F at the (11-22)[1-100] symmetric tilt grain boundary in hcp Ru, one solute atom per 0.95 nm² | RPBE (remark: the same calculation in r2SCAN missed its lab check) | minimum segregation energy over all sites, relative to a substitutional site in bulk Ru (negative if bound): -0.93 eV